compound & case & method & remark & result \\
\hline
amorphous Ga-Zn oxide (Ga:Zn = 1:5) & Ga atom (bonded to 5 O; 3.64 Å from the defect) at interstitial H (charge -1; as H on metal; nearest metals Zn at 1.8 Å, Zn at 1.8 Å, Zn at 2.6 Å, Zn at 2.8 Å and Zn at 2.8 Å) & HSE06 on r²SCAN geometries & such values missed their lab check; a learned potential made the glass; usually not the lowest form at this charge & ⁷¹Ga quadrupole coupling C_Q (eQV_zz/h) 10.2 MHz \\
amorphous form of Ga2O3 & Ga atom (bonded to 5 O; 3.64 Å from the defect) at an O vacancy with one H 2.3 Å away (charge -1; as H on metal; the missing O was bonded to 3 Ga; the metals nearest to the vacant site are Ga at 1.0 Å, Ga at 1.7 Å, Ga at 3.0 Å, Ga at 3.5 Å and Ga at 3.6 Å) & DFT-r2SCAN & such values missed their lab check; a learned potential made the glass; metals trap two of the electrons; includes a lasting rearrangement of the glass & ⁷¹Ga quadrupole coupling C_Q (eQV_zz/h) -8.8 MHz; asymmetry parameter of the nuclear quadrupole interaction 0.83 \\